Zr2InN (Cmcm), (001) surface, 4.6 Å film
functional: HSEsol
computed band gap: 0.00 eV

Y3Zn9Al2 (C2/m, monoclinic), Ge on the Al site (Ge_Al), 1 out of 4
functional: PET-OMAD-S (machine-learned potential)
substitution energy: -0.01 eV

silver arsenate (P-43n, cubic), Sc on the As site (Sc_As), 1 out of 4
functional: HISS
density of states within about 0.4 eV of the Fermi level: 0.331 states/eV per atom

Fe2Pt9Au (P4/mmm, tetragonal), Ni on the Pt site (Ni_Pt) (site 3 of 4), 1 out of 36
functional: r2SCAN
substitution energy: -0.07 eV

NbMoSeTe3 (P3m1, trigonal), neutral F at an interstitial site (F_i), simulation box of 24 atoms
functional: rVV10
density of states within about 0.4 eV of the Fermi level: 0.509 states/eV per atom
spin polarisation near the Fermi level: -8.70 %
net spin moment of the cell: 1.683 μB
largest spin moment on one atom: 0.259 μB

HfIn2, (010)-oriented film, ≈14 Å thick, In → Cd substitution at the outermost In sites
functional: HSE06
density of states within about 0.2 eV of the Fermi level: 0.457 states/eV per atom

Fe4MnSi7 (C2/m), far pair
functional: PBEsol+SOC
remark: doubtful: it includes the strain energy of another functional's geometry
interaction energy of the pair (negative for attraction): -0.245 eV

SnSi11 (C222), neutral Sn vacancy, 48-atom cell
functional: r2SCAN
remark: doubtful
net spin moment of the cell: 0.250 μB
largest spin moment on one atom: 0.057 μB

Nb5IrRh4 (P4/mmm), (110) surface, 6.0 Å film
functional: GAM
remark: doubtful: it includes the strain energy of another functional's geometry
surface energy: 2.68 J/m²

Ca2Mg6Y(11-20) slab (P6/mmm, hexagonal), 13.6 Å thick
functional: r2SCAN
remark: doubtful
density of states within about 0.2 eV of the Fermi level: 0.999 states/eV per atom

CsMnAs (P4/nmm, tetragonal), Al on the Mn site (Al_Mn), 1 out of 8
functional: HSE06
largest spin moment on one atom: 4.196 μB

ordered In0.2Al0.8P0.4As0.6 (I-4m2, tetragonal), Zn on the In site (Zn_In), 1 out of 5
functional: r2SCAN
substitution energy: 0.71 eV